First-principles data

With phonons alone in r²SCAN, at 300 K, we obtain for Na2 Sr3 (space group P6_3/mmc, No. 194) a r2SCAN electron mean free path at 300 K of 17.4 nm. With phonons alone in r²SCAN, at 300 K, we obtain for In4 Rb1 (space group I4/mmm, No. 139) a r2SCAN electron mean free path at 300 K of 9.7 nm. With phonons alone in r²SCAN, at 300 K, we obtain for C3 N1 Ti4 (space group Pm-3m, No. 221) a r2SCAN electron mean free path at 300 K of 10.0 nm. Calculations on H2 In1 Zr2 (space group I4/mmm, No. 139) with phonons alone in r²SCAN, at 300 K yield a r2SCAN electron mean free path at 300 K of 3.6 nm.